r2SCAN+rVV10//rev-vdW-DF2 gives the reaction SiF3CH3* → SiF2CH3* + F* on Si-terminated NiSi2(111) (remark: the same calculation in rev-vdW-DF2 missed its lab check) an activation barrier relative to the adsorbed reactant of 1.29 eV and a transition-state level on the energy profile, with the gas-phase reactant as zero of 0.99 eV. r2SCAN+rVV10//rev-vdW-DF2 predicts that the dissociation of adsorbed CH2CH into adsorbed C2H2 and H on Ni(111) (remark: the same calculation in rev-vdW-DF2 missed its lab check) has an activation barrier relative to the adsorbed reactant of 0.26 eV.